1. phosphorus volume diffusion in crystalline fcc iridium: r2SCAN (remark: this method missed its lab check) P_Ir–V_Ir pair migration barrier 1.55 eV